- reaction Cu(hfac)* + H* → Cu* + Hhfac* on Al/Cu-terminated θ-CuAl2(101), Hhfac: hexafluoroacetylacetone (enol), hfac: hexafluoroacetylacetonate: harmonic transition-state theory on optB88-vdW//rev-vdW-DF2 (remark: the same calculation in rev-vdW-DF2 missed its lab check on barriers; the saddle is only one stage's, and another may be higher; a lower path, on which other bonds change too, may exist; the barrier may be far too high, as the path may not begin at the reactant's lowest pose; DFT didn't follow the whole path) log10 of the forward rate constant in site⁻¹ s⁻¹ at 200 °C and unit coverages -8.9, log10 of the forward rate constant in site⁻¹ s⁻¹ at 300 °C and unit coverages -5.1, log10 of the forward rate constant in site⁻¹ s⁻¹ at 400 °C and unit coverages -2.4, base-10 logarithm of the per-site reverse rate constant in s⁻¹ at 300 °C and unit coverages 0.4
- Se vacancy with added 2 F near the interface of amorphous Al2O3 on monolayer WSe2, 1.6 Å from interface 1 in monolayer WSe2: HSE06+D3(BJ) (remark: one site in one model; includes a wider rearrangement of the stack; the passivant doesn't stay bonded at the defect; not checked against measurements) EB (positive = exothermic binding) from 2 atomic F, same charge -2 on both sides of the reaction 9.75 eV